Simulation summary

According to hybrid DFT (HSE06), Se-site As in free-standing 1T-ZrSe2 single layer has a most stable charge with Fermi level in mid gap of -1 e, a highest stable charge of 1 e and a lowest stable charge of -1 e.
At the rev-vdW-DF2 level, silicon atom replacing tellurium in a free-standing 2H-MoTe2 monolayer shows a most stable charge with Fermi level in mid gap of 0.00 e.
At the rev-vdW-DF2 level, a single Sb atom adsorbed on a suspended 2H-MoSe2 monolayer shows a most stable charge with Fermi level in mid gap of 0.00 e.
According to r2SCAN+rVV10, an adatom of Bi on free-standing monolayer PdSe2 (pentagonal) has a most stable charge with Fermi level in mid gap of 0.00 e.
According to rev-vdW-DF2, ruthenium atom replacing tungsten in a free-standing 2H-WSe2 monolayer has a most stable charge with Fermi level in mid gap of 0.00 e.
According to rev-vdW-DF2, an in-plane S divacancy in free-standing monolayer 2H-WS2 has a most stable charge with Fermi level in mid gap of 0.00 e.
According to rev-vdW-DF2, Nb on Mo's site beside O on S's site in free-standing monolayer 2H-MoS2 has a most stable charge with Fermi level in mid gap of -1 e.
According to dielectric-dependent range-separated hybrid r2SCAN, isolated Cr adatom on an unsupported hBN monolayer (remark: a further charge may be stable) has a most stable charge with Fermi level in mid gap of 0.00 e, a highest stable charge of 1 e and a lowest stable charge of -1 e.
At the rev-vdW-DF2 level, S-site H in free-standing 1T-ZrS2 single layer shows a most stable charge with Fermi level in mid gap of 1 e.
According to hybrid DFT (HSE06), an adatom of H on free-standing monolayer 1T-SnS2 has a most stable charge with Fermi level in mid gap of 1 e, a highest stable charge of 1 e and a lowest stable charge of -1 e.
According to dielectric-dependent range-separated hybrid r2SCAN, Ta on W's site in free-standing monolayer WSSe (Janus 2H) (remark: a charge is only barely stable) has a most stable charge with Fermi level in mid gap of -1 e, a highest stable charge of 1 e and a lowest stable charge of -1 e.
At the r2SCAN+rVV10 level, the (O2)_Se substitutional defect in an isolated InSe monolayer shows a most stable charge with Fermi level in mid gap of 0.00 e.
At the rev-vdW-DF2 level, Se-substitutional C in freestanding ML GaSe shows a most stable charge with Fermi level in mid gap of 0.00 e.
At the dielectric-dependent range-separated hybrid r2SCAN level, Sn-site Se in free-standing 1T-SnSe2 single layer (remark: a charge is only barely stable) shows a most stable charge with Fermi level in mid gap of 0.00 e, a highest stable charge of 2 e and a lowest stable charge of 0.00 e.
At the dielectric-dependent range-separated hybrid r2SCAN level, Ge on Se's site in free-standing monolayer 1T-PtSe2 shows a most stable charge with Fermi level in mid gap of 0.00 e, a highest stable charge of 1 e and a lowest stable charge of -1 e.
According to hybrid DFT (HSE06), the (OH)_S substitutional defect in an isolated GaS monolayer has a most stable charge with Fermi level in mid gap of 1 e, a highest stable charge of 1 e and a lowest stable charge of -1 e.